Computed values

Formula & Symmetry & Method & Result \\
\hline
Sc2Zr2O7 & C2/m & DFT (r2SCAN) & ΔEf -3.6 eV per atom \\
Hf2P2O12S & Pc, #7 & hybrid DFT (HSE06) & computed Eg 7.0 eV \\